Calculated properties

With PBEsol ΔSCF on HSE06 geometries, we obtain for an O atom (bonded to 1 H at 0.97 Å, 1 Ga at 1.86 Å and 1 Al at 2.06 Å; bonded to the added H; 0.7 Å into the amorphous InGaZnO4 from the interface) at an O vacancy with added 2 H (charge +4; 1.8 Å into the amorphous InGaZnO4 from the interface) in a stack of a-Al$_2$O$_3$ on a-InGaZnO$_4$ (remark: atoms' shifts narrowly missed their lab check; one small model of the interface; includes a wider rearrangement of the stack; atoms move off their sites; the passivant doesn't stay bonded at the defect; the defect has rebonded away from its first site) an O 1s binding energy shift with respect to the same atom without the defect of 3.06 eV, an O 1s chemical shift due to initial-state effects, relative to the same atom in the defect-free system of 2.53 eV and a final-state contribution to the O 1s core-level shift relative to the same atom without the defect of 0.53 eV.
With HSE06 ΔSCF, we obtain for an O atom (bonded to 3 Al at 1.79 to 1.95 Å; 4.5 Å into the amorphous Al2O3 from the SiO2/Al2O3 interface nearest the channel's lower face) in a stack of Al$_2$O$_3$/SiO$_2$ (IL)/Si(001) (remark: atoms' shifts narrowly missed their lab check; one small model of the interface; includes this model's interface dipole) a ΔBE(O 1s) vs. the interior mean of the a-SiO$_2$ on the channel's top surface of -0.45 eV.
With PBEsol ΔSCF on r2SCAN+rVV10 geometries, we obtain for an O atom (in OH; bonded to H, and to Ga and In of the surface) of reacted H2O (split into OH (on Ga and In) and H (on O)) on bare amorphous InGaZnO4 (coverage 0.86 per nm²) (remark: not checked against measurements; one small patch, and a learned potential made the glass; other products may be lower) an O 1s XPS peak shift in binding energy, referenced to O with 2 bonded H neighbours in H$_2$O vapour of -1.57 eV.
With HSE06 ΔSCF on r2SCAN geometries, we obtain for an O atom (of a hydroxyl; neighbours Ga at 1.93 Å (which has 5 O), Zn at 1.93 Å (4 O); H at 0.966 Å; 0.97 Å from the defect) at interstitial H (charge -1; as a hydroxyl; nearest metals Zn at 2.4 Å, Ga at 2.4 Å, Zn at 2.6 Å, Ga at 2.9 Å and Zn at 3.2 Å) in amorphous phase of In-Ga-Zn-O with 1:3:6 cation stoichiometry (remark: a learned potential made the glass; it may ionize in a larger cell; metals trap two of the electrons, and in HSE06 such forms are almost never as stable as charge +1; without the cell's charged background, about 0.2 eV higher per unit of positive charge) an oxygen 1s core-level binding energy minus its mean value in the film without defects of 1.24 eV.
With LAK ΔSCF on r2SCAN geometries, we obtain for an O atom (of a hydroxyl; neighbours Ga at 1.92 Å (which has 5 O), Ga at 2.04 Å (5 O); H at 0.973 Å; 0.97 Å from the defect) at interstitial H (charge +1; as a hydroxyl; nearest metals Ga at 2.4 Å, Ga at 2.4 Å, Ga at 2.7 Å, Ga at 2.8 Å and Ga at 3.0 Å) in indium gallium oxide (amorphous, 1 In per 2 Ga) (remark: a learned potential made the glass; includes a lasting rearrangement of the glass; without the cell's charged background, about 0.2 eV higher per unit of positive charge) an oxygen 1s core-level binding energy minus its mean value in the film without defects of 1.10 eV.
Calculations on the O atom (of those within 4 Å) whose 1s level changes most at an O vacancy (charge 0) in gallium zinc oxide (amorphous, 5 Ga per 1 Zn) with HSE06 ΔSCF on r2SCAN geometries (remark: not checked against measurements; a learned potential made the glass) yield an O 1s XPS binding-energy shift from the element's mean in the defect-free film (7-site average) of -0.64 eV, a minimum ΔE$_B$(O 1s) over 7 sites, referenced to the mean for O in the defect-free film of -1.43 eV, an O 1s core-level binding energy shift relative to the O average in the defect-free film (maximum over 7 sites) of -0.06 eV and a dispersion (1 s.d.) of oxygen 1s core-level shifts among 7 sites of 0.55 eV.
Calculations on an O atom (neighbours Ga at 1.89 Å (which has 4 O), Ga at 1.94 Å (4 O), Zn at 2.05 Å (5 O), Ga at 2.26 Å (5 O); 3.7 Å from the defect) at an O vacancy holding one H (charge +1; as H on metal; the missing O was bonded to 2 Ga and 2 Zn; nearest metals Zn at 1.6 Å, Zn at 1.9 Å, Ga at 3.1 Å, Zn at 3.1 Å and Ga at 3.2 Å) in gallium zinc oxide (amorphous, 1 Ga per 1 Zn) with LAK ΔSCF on r2SCAN geometries (remark: not checked against measurements; a learned potential made the glass; includes a lasting rearrangement of the glass; without the cell's charged background, about 0.2 eV higher per unit of positive charge) yield an oxygen 1s core-level binding energy minus its mean value in the film without defects of 0.36 eV.
Calculations on an O atom (bonded to 2 Al at 1.71 to 1.73 Å and 1 In at 2.24 Å; 0.6 Å into the amorphous In3GaZn2O8 from the interface) in a stack of a-Al$_2$O$_3$ on a-In$_3$GaZn$_2$O$_8$ with r2SCAN ΔSCF on HSE06 geometries (remark: atoms' shifts narrowly missed their lab check; one small model of the interface) yield an O 1s chemical shift from the average binding energy in the bulk-like region of the amorphous In$_3$GaZn$_2$O$_8$ of 0.26 eV.
Calculations on an O atom (neighbours Ga at 1.86 Å (which has 5 O), Ga at 1.88 Å (4 O), Zn at 2.13 Å (5 O)) in amorphous In-Ga-Zn oxide (In:Ga:Zn = 2:2:1) (defect-free, quenched sample 2) with HSE06 ΔSCF on r2SCAN geometries (remark: not checked against measurements; a learned potential made the glass) yield an oxygen 1s core-level binding energy minus its mean value in the film without defects of -0.62 eV.
With PBEsol ΔSCF on r2SCAN+rVV10 geometries, we obtain for an O atom (bonded to 3 Rh of the surface; one of 2 alike) of the adsorbed product of the step O2 → O* + O* (O2 dissociates at its O-O bond) on uncovered (111) face of rhodium (at a coverage of 1.01/nm²) (remark: not checked against measurements; the product may have lower forms) an E$_B$(O 1s) + Φ(adsorbate-free surface) − E$_B$(O 1s of O bonded to 2 H in gas-phase H$_2$O) of -4.47 eV.
Calculations on Ga on Sn's site in rutile SnO2 [P42/mnm] (charge -1, atom: O with 1 Ga at 2.01 Å and 2 Sn at 2.03 to 2.05 Å, 2.0 Å from the defect) with PBEsol ΔSCF on r2SCAN geometries (remark: such values missed their lab check) yield an O 1s XPS chemical shift relative to the defect-free host of -0.70 eV.
Calculations on an O atom (neighbours Ga at 1.85 Å (which has 4 O), Ga at 1.93 Å (4 O), Ga at 2.05 Å (5 O)) in amorphous In-Ga-Zn oxide (In:Ga:Zn = 1:3:2) (defect-free, quenched sample 2) with HSE06 ΔSCF on r2SCAN geometries (remark: not checked against measurements; a learned potential made the glass) yield an oxygen 1s core-level binding energy minus its mean value in the film without defects of 0.45 eV.
Calculations on an O atom (bonded to 3 Al at 1.68 to 1.98 Å; 2.6 Å from the defect's centre; 2.9 Å into the amorphous Al2O3 from the interface at the Ga face (0001) of GaN) at an O vacancy (charge +2; 4.8 Å into the amorphous Al2O3 from the interface at the Ga face (0001) of GaN) in a stack of Al$_2$O$_3$/GaN(0001) stack with HSE06 ΔSCF (remark: atoms' shifts narrowly missed their lab check; one small model of the interface; the glass has partly ordered; includes a wider rearrangement of the stack; not converged with the cell's size) yield an O 1s binding energy shift with respect to the same atom without the defect of 1.32 eV.
With r2SCAN ΔSCF on r2SCAN+rVV10 geometries, we obtain for an O atom (bonded to C; one of 3 alike) of intact adsorbed dicobalt hexacarbonyl tert-butylacetylene on bare (110) face of RuAl (at a coverage of 1.00/nm²) (remark: not checked against measurements; at best metastable, as a reacted form is lower) a core-level O 1s binding-energy shift (relative to O bonded to C in gaseous CCTBA, after adding the adsorbate-free surface's work function) of -1.88 eV, an initial-state part of the O 1s shift (relative to O bonded to C in gaseous CCTBA, after adding the adsorbate-free surface's work function) of -0.04 eV and a final-state (screening) part of the O 1s shift (relative to O bonded to C in gaseous CCTBA, after adding the adsorbate-free surface's work function) of -1.84 eV.
Calculations on an O atom (bonded to Mo) of intact adsorbed MoOCl4 on amorphous Al$_2$O$_3$ with a surface OH density of 7.2 nm⁻² (at a coverage of 0.90/nm²) with PBEsol ΔSCF on r2SCAN+rVV10 geometries (remark: not checked against measurements; one small patch, and a learned potential made the glass; the surface is metastable, as it has a lower form; less sure, as electrons probably drifted into a level that the hole pulls down) yield an O 1s BE shift (reference: O attached to Mo in MoOCl$_4$ vapor) of -2.20 eV.
Calculations on an O atom (of a hydroxyl; neighbours Ga at 2.05 Å (which has 5 O), Zn at 2.12 Å (5 O), In at 2.22 Å (5 O); H at 0.984 Å; 0.98 Å from the defect) at interstitial H (charge +1; as a hydroxyl; nearest metals Zn at 2.6 Å, Ga at 2.7 Å, Zn at 2.8 Å, Zn at 2.8 Å and In at 2.9 Å) in amorphous phase of In-Ga-Zn-O with 5:1:6 cation stoichiometry with HSE06 ΔSCF on r2SCAN geometries (remark: a learned potential made the glass; without the cell's charged background, about 0.2 eV higher per unit of positive charge) yield an oxygen 1s core-level binding energy minus its mean value in the film without defects of 2.14 eV.
With r2SCAN ΔSCF on r2SCAN+rVV10 geometries, we obtain for an O atom (bonded to H and C, and to Al of the surface) of intact adsorbed EtOH on bare (10-10) face of AlN (at a coverage of 1.08/nm²) (remark: not checked against measurements; at best metastable, as a reacted form is lower) a core-level O 1s binding-energy shift (relative to O bonded to H and C in gaseous EtOH) of 0.89 eV, an initial-state part of the O 1s shift (relative to O bonded to H and C in gaseous EtOH) of 2.74 eV and a final-state (screening) part of the O 1s shift (relative to O bonded to H and C in gaseous EtOH) of -1.85 eV.
With r2SCAN ΔSCF, we obtain for an oxygen-site vacancy neighboring substitutional silicon on the hafnium site in HZO (HfZrO$_4$) [Pc] (polar orthorhombic phase, Hf and Zr in alternate (001) planes, charge 0, on the O site with 2 Hf at 2.04 to 2.13 Å and 1 Zr at 2.17 Å, atom: O with 1 Si at 1.69 Å and 2 Zr at 2.12 to 2.25 Å, 1.7 Å from the defect) (remark: such values missed their lab check) a ΔE$_B$(O 1s) relative to the same site in the perfect lattice of 0.81 eV, an O 1s core-level shift with respect to the site-averaged pristine bulk value of 0.59 eV, an O 1s BE shift due to initial-state effects, relative to the same lattice site in the pristine bulk of 0.57 eV and a ΔE$_B$(O 1s) due to final-state effects (vs. the same site in the pristine host) of 0.24 eV.
Calculations on an O atom (bonded to 2 Si at 1.62 to 1.64 Å with an angle of 145°; 3.4 Å from the defect's centre; 1.4 Å into the amorphous SiO2 from the interface) at a Si dangling bond (backed by three Si, a model of the Pb1 centre) (charge 0; spin moment 1 μB; 1.1 Å into the Si from the interface) in a stack of structural model 2 of SiO$_2$ on (001)-oriented Si with r2SCAN ΔSCF on HSE06 geometries (remark: atoms' shifts narrowly missed their lab check; one small model of the interface; the mean of any spin-split line) yield an E$_B$ − ⟨E$_B$⟩ for O 1s (average taken inside the amorphous SiO$_2$ without the defect) of -0.36 eV.
With RPBE ΔSCF on r2SCAN+rVV10 geometries, we obtain for an O atom (in C5H13O2Si; bonded to C and Si) of reacted Si(nPr)(OMe)3 (split into C5H13O2Si (on Mo) and CH3O (on Mo)) on uncovered (110) face of molybdenum (at a coverage of 0.65/nm²) (remark: not checked against measurements; other products may be lower) a core-level O 1s binding-energy shift (relative to O bonded to C and Si in gaseous Si(nPr)(OMe)3, after adding the adsorbate-free surface's work function) of -1.03 eV.
With LAK ΔSCF on r2SCAN geometries, we obtain for an O atom (neighbours In at 2.10 Å (which has 5 O), Zn at 2.12 Å (4 O), In at 2.15 Å (6 O), In at 2.18 Å (5 O); 2.73 Å from the defect) at interstitial H (charge -1; as H on metal; nearest metals Zn at 1.7 Å, Zn at 1.9 Å, In at 2.5 Å, Zn at 2.6 Å and Zn at 2.7 Å) in indium zinc oxide (amorphous, 1 In per 5 Zn) (remark: not checked against measurements; a learned potential made the glass; usually not the lowest form at this charge; without the cell's charged background, about 0.2 eV higher per unit of positive charge) an oxygen 1s core-level binding energy minus its mean value in the film without defects of 0.40 eV.
With HSE06 ΔSCF, we obtain for an O atom (bonded to 1 Si at 1.63 Å and 1 Hf at 1.99 Å with an angle of 103°; 2.2 Å from the defect's centre; 0.5 Å into the amorphous SiO2 from the interface) at interstitial H (charge -1; 1.3 Å into the amorphous SiO2 from the interface) in a stack of amorphous SiO$_2$ with a monoclinic HfO$_2$(001) overlayer (remark: atoms' shifts narrowly missed their lab check; one small model of the interface; not converged with the cell's size) an O 1s binding energy shift with respect to the same atom without the defect of -3.17 eV.
With HSE06 ΔSCF on r2SCAN geometries, we obtain for the oxygen interstitial neighboring substitutional oxygen on the nitrogen site in β-silicon nitride (charge -3, on the N site with 3 Si at 1.73 to 1.74 Å, atom: O with 3 Si at 1.72 to 1.82 Å and 1 N at 2.18 Å, part of the defect) (remark: such values missed their lab check) a ΔE$_B$(O 1s) relative to O_N (q = +1) of -4.85 eV.
With HSE06 ΔSCF on r2SCAN geometries, we obtain for an O atom (neighbours Zn at 1.98 Å (which has 4 O), In at 2.08 Å (5 O), In at 2.12 Å (5 O)) in amorphous phase of In-Ga-Zn-O with 5:1:3 cation stoichiometry (quenched sample no. 4, free of defects) (remark: not checked against measurements; a learned potential made the glass) an oxygen 1s core-level binding energy minus its mean value in the film without defects of -0.69 eV.